r²SCAN+D3(BJ)-ATM predicts that the (0 0 1) facet of Nb10Ti (C2/m, no. 12) (t_film = 12.3 Å) has a work function of 3.68 eV.

r²SCAN+rVV10 gives the (0001) surface of CrRh2 (P63/mmc) (19.1 Å film) a work function of 4.58 eV.

optB88-vdW gives the (11-20) facet of TiHfN2 (P63/mmc, no. 194) (t_film = 4.6 Å) a work function of 3.53 eV.

HSEsol predicts that the (1 1 0) facet of SnGa5Ti4 (P4/m, no. 83) (t_film = 9.0 Å) has a work function of 3.71 eV.